Computed values

Compound, Space group, Case, Theory, Remark, Result
wz-Al0.75Sc0.25N with a cation-site Y concentration of 16.7%, -, "film orientation (0001), +2% biaxial strain, single quasi-random Al28Sc12Y8N48 supercell, lowest unconstrained path located for switching 48 formula units", r2SCAN, not checked against measurements, barrier height for polarization switching 36.7 meV per formula unit
"coherent Pb/ZrN(100) film-substrate system, with Pb strained to the bare substrate", -, -, rev-vdW-DF2, the same calculation in r2SCAN+rVV10 missed its lab check on wetting; a layer relaxed to another structure in this method, energy change per atom on transferring metal from its unstrained bulk to monolayer 2 0.04 eV
gas-phase reaction Fe(iPr-amd)2 + HF → FeF(iPr-amd) + HiPr-amd, -, "iPr-amd: N,N'-diisopropylacetamidinato", r2SCAN-D4//PBE0-D3(BJ), not checked against measurements, ΔrH(298 K) -10.0 kJ mol⁻¹
"e + Te(SiH3)Cl → SiH3 + TeCl+ + 2e (dissociative ionization, gas phase)", -, -, r2SCAN-D4//ωB97X-D3(BJ), not checked against measurements, minimum energy thermochemically required for the reaction at 0 K 11.16 eV
gaseous HfCl(NMe2), -, name: chloro(dimethylamido)hafnium, ωB97M-V//ωB97X-D3(BJ), the spin-orbit correction may lower a closed shell slightly too much, energy of the optimised cation relative to the vertically ionised molecule -0.29 eV; change in anion energy upon geometry optimization from the neutral structure -0.15 eV
gas-phase dissociative ionization e⁻ + SeH(OEt) → Se(OEt)⁺ + H + 2 e⁻, -, -, CCSD(T)//ωB97X-D3(BJ), not checked against measurements, minimum energy thermochemically required for the reaction at 0 K 11.55 eV
"*SiBr3I → *SiBr3 + *I on t-MoSi2(112) (tetragonal phase, Si-terminated)", -, -, RPBE//rev-vdW-DF2, "an adsorbate has partly split; the reactant is unbound in this method, so this means little", reaction barrier measured from the adsorbed reactant 0.53 eV
"hydroxylated (0001) face of hexagonal-phase La2O3 in a rearranged configuration with OH, after exchanging 0.8 OH per square nanometer for chlorine", -, "reaction OH(surface) + HCl(g) → Cl(surface) + H2O(g), periodic surface cell, 1.20 nm² in area", RPBE//r2SCAN+rVV10, not checked against measurements, mean energy change of the reaction on going from zero to this coverage -1.04 eV
elementary step CH3C(C)NH2* + * → CH2C(C)NH2* + H* on Co(0001), -, -, harmonic transition-state theory on r2SCAN+rVV10//rev-vdW-DF2, the same calculation in rev-vdW-DF2 missed its lab check on barriers; the program warned about an electronic state, "log10(k_f/s⁻¹) at 200 °C 3.9; log10(k_f/s⁻¹) at 300 °C 5.5; log10(k_f/s⁻¹) at 400 °C 6.6; log10 k_b (s⁻¹ per site, unit coverages) at 300 °C 3.6"
"MeOH adsorbed on hydroxylated rutile SnO2(110), with 4.7 terminal OH and 4.7 bridging OH per nm²", -, "molecular adsorption, coverage 0.78 nm⁻²", r2SCAN+rVV10, -, "substrate deformation energy E_def,sub 0.14 eV; adsorbate deformation energy 0.02 eV; E_int between the deformed adsorbate and surface -0.83 eV; non-local van der Waals contribution to the adsorption energy -0.16 eV; adsorption ΔZPE 0.06 eV; maximum harmonic frequency of the adsorbate 3387 1/cm"
freestanding 6-cation-layer (001) slab cleaved from bulk C2/m β-Ga2O3, -, "indexed on a 12.2 × 3.0 × 5.8 Å cell, 2×1 cell, with 1 × (O added as a peroxide) on each face per 37 Å² cell", LDA on r2SCAN+rVV10 geometries, not checked against measurements, "surface formation energy (mean of both faces, relative to the crystal and free O2 at 0 K) 1.44 J m⁻²; energy relative to the bulk β (C2/m) phase and free O2 at 0 K 279.7 meV per cation; surface peroxide formation energy E_f per extra O atom (bare slab reference, O2 reservoir, negative if favorable) -0.590 eV; unsigned vacuum potential jump ΔV_vac between opposite faces 0.00 eV"
Cl/Si(111), -, "reaction SiH3(g) + Cl* → SiH3Cl(g) (abstraction by a radical) at a surface Si atom, simulation box cross-sectional area: 1.15 nm2", r2SCAN+rVV10, -, TS bond length of the new Si-Cl bond 2.65 Å; TS bond length of the scissile Si-Cl bond 2.19 Å
"Ge(100)-(2×1), with one F on each dimer atom", -, "etch step (*Ge)2(*GeF)GeF + HF(g) → (*Ge)2GeF2 + *GeHF (HF breaking the Ge-Ge dimer bond), 1.28 nm² cell", r2SCAN+rVV10, "its k-points omit Γ, so the gap may be too wide", "vacuum-aligned HOMO level of the starting slab -7.30 eV; position of the slab's lowest empty level prior to reaction, with the vacuum level set to zero -5.94 eV"
gaseous In(OH), -, name: hydroxoindium, ωB97M-V//ωB97X-D3(BJ), not checked against measurements, IP_vert 9.16 eV; adiabatic IP 9.10 eV
hydroxylated α-cristobalite SiO2(101) with 4.9 single silanols per nm², -, "reaction O-AlMe2* + H2O → O-AlMe(OH)* + CH4 (co-reactant's ligand exchange; following O-H* + AlMe3 → O-AlMe2* + CH4; the grafted Al is bonded to one O and one OH of the surface), slab model with a 1.63 nm² lateral cell", transition-state theory on ωB97M-V//r2SCAN+rVV10, r2SCAN+rVV10 missed its lab check on barriers, log10 of the reaction rate per free site in s⁻¹ from the gas at 1 Torr and 200 °C 1.5; log10 of the reaction rate per free site in s⁻¹ from the gas at 1 Torr and 300 °C 1.6; log10 of the reaction rate per free site in s⁻¹ from the gas at 1 Torr and 400 °C 1.7; log10 of the rate constant in s⁻¹ from the adsorbed state at 100 °C 0.1; log10 of the rate constant in s⁻¹ from the adsorbed state at 200 °C 2.5; log10 of the rate constant in s⁻¹ from the adsorbed state at 300 °C 4.1
Si–H cleavage reaction of SiH3-H with OH⁻ in water, -, "3 extra explicit H2O, [etchant] = 1 M, associative alternative to the lowest pathway found", ωB97M-V/C-PCM//B3LYP-D4, this method missed its lab check, "effective activation Gibbs energy at 25 °C (maximum rise above the lowest preceding minimum, reactants included) 73.5 kJ mol⁻¹"
gas-phase reaction Mg(EtCp)2 + H2O → Mg(EtCp)(OH) + EtCpH, -, -, PBE0-D3(BJ), not checked against measurements; the saddle lies below the separated products; the barrier from the reactants' complex may be much higher, "ΔH‡ (298 K), one step, relative to separated reactants 9.6 kJ mol⁻¹; ΔS_act at 298 K, 1 bar (one step, reactants at infinite separation) -148 J/(mol K)"
amorphous HfO2 with 6.7×10¹⁴ OH/cm², -, "reaction O-[C3H9Si]* + HfCp(NMe2)3 → O-Hf(C5H5)(NMe2)2* + [C3H9Si]NMe2 (HfCp(NMe2)3 = (cyclopentadienyl)tris(dimethylamido)hafnium) at a full inhibitor layer of (dimethylamino)trimethylsilane (bound by SiMe3(NMe2) + H* → SiC3H9* + C2H7N; 2.5 per nm²), less one molecule per cell,, A = 1.19 nm², P = 10 Pa", transition-state theory on rev-vdW-DF2//r2SCAN+rVV10, "not checked against measurements; from a constrained structure, not a true saddle; one patch of a glass that a learned potential made; other bonds change too; the true top may be higher; with estimated vibrations", "log10 of the net turnover frequency in s⁻¹ at 150 °C, neglecting competing reactions -19.2; log10 of the net turnover frequency in s⁻¹ at 250 °C, neglecting competing reactions -16.5; log10 of the net turnover frequency in s⁻¹ at 350 °C, neglecting competing reactions -14.6"
isolated neutral Nb–Nb diatomic system, -, "lowest state found, referenced to the free atoms", scalar-relativistic Hartree-Fock, not checked against measurements, two-body interaction energy at 0.3 Å separation 10184.6 eV; two-body interaction energy at 0.35 Å separation 6881.3 eV; two-body interaction energy at 0.4 Å separation 4910.3 eV; two-body interaction energy at 0.45 Å separation 3456.2 eV; two-body interaction energy at 0.5 Å separation 2475.0 eV; two-body interaction energy at 0.6 Å separation 1380.9 eV
bare C54-TiSi2(001), -, "MoO2Br2 adsorbed, 1.57 nm² cell, gas at 10 Pa", transition-state theory on optB88-vdW//r2SCAN+rVV10, not checked against measurements; includes a rearrangement of the surface; the slab has a lower form, "log10 θ_eq of the intact molecule at 250 °C, neglecting reactions 0.0"
LaRhZn, Pnma, "r2SCAN structure, axes b < a < c", r2SCAN + Boltzmann transport with a constant mean free path, not checked against measurements, "relative resistivity change in a transverse magnetic field (orbital effect, averaged over three axes, B times mean free path of 100 T nm) 3.1 %; relative resistivity change in a transverse magnetic field (orbital effect, averaged over three axes, B times mean free path of 1000 T nm) 60 %; longitudinal orbital MR (three-axis average, field × mean free path = 100 T nm) 1.4 %; longitudinal orbital MR (three-axis average, field × mean free path = 1000 T nm) 27 %"
isolated neutral Ge–Rh atom pair, -, lowest-energy electronic state found, scalar-relativistic r2SCAN, -, relative energy E_rel of the second-lowest vs. the lowest electronic configuration found at 1.1 Å 0.14 eV; relative energy E_rel of the second-lowest vs. the lowest electronic configuration found at 1.2 Å 0.62 eV; relative energy E_rel of the second-lowest vs. the lowest electronic configuration found at 1.3 Å 0.88 eV; relative energy E_rel of the second-lowest vs. the lowest electronic configuration found at 1.8 Å 0.96 eV; relative energy E_rel of the second-lowest vs. the lowest electronic configuration found at 2 Å 0.53 eV
gas-phase ion-pair formation e⁻ + BHMe2 → BMe2⁺ + H⁻ + e⁻, -, -, ωB97M-V//ωB97X-D3(BJ), not checked against measurements, minimum energy thermochemically required for the reaction at 0 K 9.56 eV
"wurtzite-type AlN with boron on 16.7% of the cation sites, segregated to every second (0001) plane", -, "relaxed lattice, Al40B8N48 simulation cell", PBEsol, -, "longitudinal bulk acoustic wave velocity along the c axis, open circuit 11.24 km s⁻¹"